With hybrid DFT (HSE06), we obtain for Mg2Bi2AsP in C2 a volumetric mass density of 5.856 g/cm³, an average nearest-neighbor distance of 2.599 Å, a unit-cell parameter a of 8.832 Å, a lattice parameter b of 9.032 Å, a c of 4.837 Å and an angle β between the conventional lattice vectors a and c of 122.7 °. Calculations on TaTiW2 in Fm-3m, no. 225 with DFT (r2SCAN) yield a volumetric mass density of 15.07 g/cm³, an average nearest-neighbor distance of 2.774 Å, a unit-cell parameter a of 6.405 Å and an average nearest-neighbor distance at the 8-coordinate Ti site of 2.774 Å.